R-3m RbDyO2(10-14)/F-43m GaP(110) interface by r²SCAN+rVV10 with HSE06 band edges (remark: 4f levels left out) -> barrier height for holes going from the film to the substrate -1.26 eV, barrier height for electrons going from the substrate to the film 1.57 eV
Fd-3m MgAl2O4(100) on Fm-3m Ni(100) by r²SCAN+rVV10 (remark: an idealized interface; this method failed its lab check) -> inverse interfacial capacitance density in the optical limit 0.2 m²/F, ΔEOT (frozen ions) 0.1 Å